crystal & system & method & remark & surface-normal component of the infrared intensity per cell [km/mol] \\
\hline
hydroxylated α-cristobalite SiO2(101) (single silanols, 4.9 OH/nm²) & band of the O-H stretch of hydrogen-bonded OH bonded to Si (the lower in wavenumber of 2 such; one mode per cell) at the reacting site after the step O-HfCl3* + glycol → O-HfCl2(OCH2CH2OH)* + HCl (earlier: HfCl4 binds at O-H and loses Cl as HCl), 1.6 nm² cell & GGA-PBEsol & not checked against measurements; another conformer than in r2SCAN+rVV10; the product may have lower forms & 280 \\